First-principles data

[PET-OMAD-S (machine-learned potential)] In3GaP4 in P-43m: mixing energy relative to InP and GaP in the F-43m structure = 14.42 meV/atom
[SCAN] luzonite-type In0.25Ga0.75P in P-43m: mixing energy relative to InP and GaP in the F-43m structure = 24.95 meV/atom
[LAK] CuAu-ordered In0.5Ga0.5P in P-4m2 (remark: doubtful: it includes the strain energy of another functional's geometry): mixing energy relative to InP and GaP in the F-43m structure = 30.95 meV/atom